DFT results

We ran DFT-r2SCAN on La2Zn7Ga (P-4m2, #115) and found that its unscreened plasma energy of free electrons is 4.55 eV, its least unscreened plasma energy over polarisations is 3.76 eV, its lowest plasmon is 12.83 eV, its plasmonic quality −ε1/ε2 at 633 nm is 0.22, its sunlight absorbed by an opaque piece is 37 % and its daylight through a 10 nm film is 25 %. When IrSnAs (P21/c, #14) is calculated with DFT-r2SCAN, the electrons per atom (filled shells, As 4s) is 1.7, the band centre from the Fermi level (filled shells, As 4s) is -11.23 eV, the electrons per atom (filled shells, As 4p) is 3.4 and the band centre from the Fermi level (filled shells, As 4p) is -3.68 eV. When CrRh3Ga2 (Cmmm) is calculated with DFT-r2SCAN, the largest spin moment within a sphere is 3.10 μB. When Sc4GeTe3 (I4/mmm, #139) is calculated with DFT-r2SCAN, the mean interband ε2 from 800 to 2500 nm is 9.4. We ran r2SCAN shifted to the HSE06 gap + spin-orbit coupling on CsKPtBi2 (Pmma, #51) and found that its refractive index at 589 nm (along a) is 3.14, its refractive index at 589 nm (along b) is 2.53 and its refractive index at 589 nm (along c) is 2.99. When Rb2HPO3 (Pnma, #62) is calculated with r2SCAN + spin-orbit coupling, the r2SCAN gap with the coupling is 5.75 eV. When Fe4InSb12 (Im-3, #204) is calculated with DFT-r2SCAN, the elastic constant (C11) is 167 GPa, the elastic constant (C12) is 25.7 GPa and the elastic constant (C44) is 42.4 GPa. We ran r2SCAN+U on Na2PuO3 (C2/c, #15) and found that its sizes of spin moments (with spin-orbit coupling, Pu) is 3.40 μB. When LaMnSbO (P4/nmm, #129) is calculated with DFT-r2SCAN, the field gradient Vzz (La) is 11.5 ×10²¹ V/m², the field gradient's asymmetry (La) is 0.00, the quadrupole coupling size (La) is 57.1 MHz, the highest NQR line (La) is 12.2 MHz, the field gradient Vzz (Mn) is 1.09 ×10²¹ V/m² and the field gradient's asymmetry (Mn) is 0.00. We ran DFT-HSE06 on CsSb(PO4)2 (P-3, #147) and found that its calculated band gap is 5.24 eV. When RaMnP2O7 (P-1, #2) is calculated with r2SCAN+U, the sizes of spin moments (with spin-orbit coupling, Mn) is 4.18 μB. We ran r2SCAN+U+rVV10 on Co4(C2O4)(PO4)2·2H2O (P21/c, #14) and found that its mean Bader basin volume (Co) is 9.7 Å³, its mean Bader basin volume (H) is 1.6 Å³, its mean Bader basin volume (C) is 4.1 Å³, its mean Bader basin volume (P) is 2.8 Å³ and its mean Bader basin volume (O) is 14.1 Å³. We ran DFT-r2SCAN on TiPdCuZn (F-43m, #216) and found that its mean Bader charge (Ti) is 1.47 e, its mean Bader charge (Pd) is -1.12 e, its mean Bader charge (Cu) is -0.46 e and its mean Bader charge (Zn) is 0.11 e. When Sc6Ga2C (Fm-3m) is calculated with DFT-r2SCAN, the volume is 19.4 Å³ per atom. When PdSbSe4 (C2/m, #12) is calculated with r2SCAN+rVV10, the elastic constant (C44) is 27.8 GPa, the elastic constant (C55) is 9.2 GPa, the elastic constant (C66) is 4.9 GPa, the elastic constant (C15) is -1.2 GPa, the elastic constant (C25) is 2.6 GPa and the elastic constant (C35) is -12.2 GPa. We ran DFT-r2SCAN on Y4AuGa3 (Pmm2, #25) and found that its absorption of a small sphere in water (400 to 700 nm) is 24 μm²/μm³ and its absorption of a small sphere in water (700 to 1350 nm) is 7.1 μm²/μm³. When LaCrAl11 (C2/m, #12) is calculated with DFT-r2SCAN, the field gradient Vzz (La) is -6.12 ×10²¹ V/m², the field gradient's asymmetry (La) is 0.03, the quadrupole coupling size (La) is 30.5 MHz, the highest NQR line (La) is 6.53 MHz, the field gradient Vzz (Cr) is 1.10 ×10²¹ V/m² and the field gradient's asymmetry (Cr) is 0.12. We ran DFT-r2SCAN on Ca2CuRh3O8 (Cm) and found that its volume is 12.7 Å³ per atom. We ran DFT-r2SCAN on CuAl5Se8 (F-43m) and found that its volume is 20.9 Å³ per atom. We ran r2SCAN + spin-orbit coupling on Fr2LiTlBr6 (Fm-3m) and found that its r2SCAN gap with the coupling is 0.91 eV. When bismuth iron molybdate (C2/c, #15) is calculated with r2SCAN+U, the sizes of spin moments (with spin-orbit coupling, Fe) is 3.84 μB. When CaYCuS3 (Pnma, #62) is calculated with DFT-r2SCAN, the hole mass (along c) is 0.74 m_e, the hole mass (along b) is 1.4 m_e and the hole mass (along a) is 2.1 m_e. When VO(AsO4) (P21/c) is calculated with DFT-r2SCAN, the electron mass (along a) is 8.8 m_e, the electron mass (normal to the ab plane) is 20 m_e and the electron mass (along b) is 20 m_e. When PrPmIn2Te4 (P2/m, #10) is calculated with r2SCAN+rVV10 (remark: 4f levels left out), the calculated band gap with spin-orbit coupling is 0.00 eV.